DFT results

FeMnB3(010) surface (Cmcm, orthorhombic)
functional: RPBE
adsorption energy of whole N2 in RPBE: -0.20 eV

CrSi2-type NbGe2(11-21) surface
functional: RPBE
adsorption energy of whole N2 in RPBE: -0.57 eV

RuTmP(11-21) surface (P-62m, hexagonal)
functional: RPBE
adsorption energy of whole N2 in RPBE: -0.42 eV

IrRu(0001) surface (P-6m2, hexagonal)
functional: RPBE
adsorption energy of whole N2 in RPBE: -0.38 eV